Calculations on diffusion of the interstitial N along the Σ11 (113)[1-10] symmetric tilt grain boundary in L12 Al3Sc with DFT-PBEsol (remark: not checked against measurements) yield an energy change on moving the defect from bulk Al₃Sc to the boundary (negative if energetically favourable) of -0.56 eV.